GGA-PBEsol run on NdIrSi3 (I4mm) finished: formation energy from the elements = -0.89 eV per atom